{"compound": "Cu2CdIn2Se5", "space_group": "Cm", "method": "SevenNet-l3i5 (machine-learned potential)", "bulk elastic modulus [GPa]": 52}
{"compound": "pyrochlore lanthanum stannate", "system": "Cd_Sn center, on 1 of 8 sublattice sites", "measured": "undoped La2Sn2O7 (cubic, Fd-3m): optical gap = 3.93 eV (hydrothermal powder, 13 nm crystallites, from absorption edge, UV-vis diffuse reflectance)", "method": "vdW-DF-C09", "computed maximum gap around the Fermi energy [eV]": 2.257, "computed energy separation between the highest filled and lowest empty states [eV]": 0.064}
{"compound": "tetragonal manganese mononitride", "system": "Cd_Mn center, on 1 of 16 sublattice sites", "method": "PBEsol+DMFT", "maximum long-time d-shell magnetic moment in the paramagnetic phase [μ_B]": 3.823, "max. instantaneous d moment [μ_B]": 3.983}
{"compound": "Fe5Co3", "space_group": "I4/mmm", "system": "(100) surface, 7.9 Å film", "method": "r²SCAN", "vacuum work function [eV]": 4.87}
{"compound": "Y3ScO6", "space_group": "R-3", "system": "Bi substituting for Y, 1 in 12", "method": "HSE06", "computed maximum gap around the Fermi energy [eV]": 5.061, "computed energy separation between the highest filled and lowest empty states [eV]": 5.061}
{"compound": "niobium dioxide", "space_group": "P21/c, #14", "system": "(001) face, film 5.1 angstroms in thickness", "method": "LDA", "remark": "doubtful: it includes the strain energy of another functional's geometry", "surface formation energy [J/m²]": 1.19}
{"compound": "YZr3Al8", "space_group": "R3m", "method": "SG4", "density of states within about 0.4 eV of the Fermi energy [states/eV per atom]": 0.403}
{"compound": "SnGe15", "space_group": "P-42m", "system": "In substituting for Ge (site 1 of 6), 3.33% In", "method": "HSE06", "density of states within about 0.4 eV of the Fermi energy [states/eV per atom]": 0.089}